Computed values

Within r²SCAN, Cd3Ag (P-6m2, no. 187) is found to have a magnetization M of 0.00 μ_B/atom.